Computed values

In-Ga-Zn oxide (amorphous, 2:1:2 metal atomic ratio), In atom (with a share of the trapped electrons; neighbours O at 2.11, 2.13, 2.14 and 2.39 Å; nearest metal Ga at 3.00 Å; 1.9 Å from the defect) at an O vacancy (charge 0; the missing O was bonded to 2 In and 2 Ga; nearest metals In at 1.9 Å, Ga at 2.1 Å, Ga at 2.2 Å, In at 2.4 Å and Zn at 2.9 Å) by r2SCAN meta-GGA (remark: not checked against measurements; a learned potential made the glass; it may ionize in a larger cell; with the core hole its sign may differ) → initial-state In 1s core-level shift (CLS) from the mean In binding energy in the defect-free film -0.01 eV, ΔEB(In 1s, initial state) with respect to the same site in the defect-free cell 0.21 eV
monoclinic ZrO2 [P21/c], La on Zr's site, net spin 2 μB at charge +1 and 1 μB at charge 0 by HSE06 hybrid DFT (remark: the same atoms are lower as another defect; the host also self-traps holes; such energies were too low in their lab check) → optical ionization energy (vertical) for hole detrapping from charge +1 1.89 eV
aqueous-phase reaction InCl2(H2O)-NHIn(OH)2(H2O) + H2O2 breaking the In-N bond but not the O-O bond of H2O2 (cluster model of InN), 3 further explicit waters, etchant at 1 mol/L, a path on which the metal first binds the new group by r²SCAN-D4/SMD//B3LYP-D4 (remark: this method missed its lab check; the change with temperature is unreliable; the metal has fewer neighbors than in many solids, so may react far more easily than its film; the metal may hold too few waters; ωB97M-V's barriers on metals are below measured ones; forms with a further bridge, which can be much lower, were left out) → common logarithm of the transition-state theory (TST) rate per bond per second in 1 molar etchant at 80 °C 4.1
cyclo[C(CH3)(SiCl3)CHCHCHCH]* → cyclo[C(CH3)(SiCl2)CHCHCHCH]* + Cl* over Si-terminated HfSi(210) in the b < c < a axis setting by rev-vdW-DF2 (remark: not checked against measurements) → ΔE of reaction with adsorbates at infinite separation -1.99 eV
TiN(001)/m-ZrO2(010)/TiN(001) (+5.5 O/nm²), Zr atom (bonded to 6 O at 2.04 to 2.21 Å; bonded to the added O; 3.1 Å into the monoclinic ZrO2(010) from the electrode's outer plane) at interstitial O (4.3 Å into the monoclinic ZrO2(010) from the electrode's outer plane) in a stack by PBEsol ΔSCF on r²SCAN geometries (remark: atoms' shifts narrowly missed their lab check; one small model of the interface; includes a wider rearrangement of the stack; a final state screened by an electron from the metal, up to 1 eV under the poorly screened one; the shift's zero is unsure by a few tenths of an eV) → Zr 3d core-level shift relative to the mean binding energy 3 to 5.5 Å from the metal in defect-free monoclinic ZrO2(010) -0.17 eV, Zr 3d binding-energy shift excluding final-state screening, referenced to the average 3 to 5.5 Å from the metal in monoclinic ZrO2(010) without the defect 0.05 eV, screening part of the Zr 3d XPS chemical shift, measured from the mean line position 3–5.5 Å away from the metal in (010)-oriented monoclinic ZrO2 with the defect absent -0.22 eV
Zn-doped Ge (Fd-3m, 3.4×10²⁰ cm⁻³, 0.781 at.% substitutional Zn), periodic array of neutral dopants, at the undoped r2SCAN lattice, no spin-orbit coupling, conduction band edge taken at L by TASK on r²SCAN geometries (remark: the same calculation in HSE06 missed its lab check) → increase in the optical gap ΔEg,opt 0.537 eV
RuAl (ruthenium aluminide) [Pm-3m], Ti_Al + H_i defect complex, CsCl type structure, 108-site supercell, 3.47 Å apart, sharing 1 host neighbour, H beside 2 Ru and 2 Al by RPBE on rescaled r²SCAN geometries (remark: not checked against measurements) → binding energy (positive for attraction) 0.001 eV
amorphous Ga-Zn oxide (Ga:Zn = 2:1), O atom (bonded to 3 Ga; 2.46 Å from the defect) at interstitial H (charge -1; as H on metal; nearest metals Ga at 1.5 Å, Ga at 2.6 Å, Ga at 2.8 Å, Ga at 3.1 Å and Zn at 3.1 Å) by LAK on r²SCAN geometries (remark: such values missed their lab check; a learned potential made the glass; usually not the lowest form at this charge; includes a lasting rearrangement of the glass) → C_Q(¹⁷O) 5.59 MHz